| Crystal | Symmetry | Method | Magnetization M [μB/atom] |
|---|---|---|---|
| cubic K2SiF6 | Fm-3m | PBE0 | 0.00 |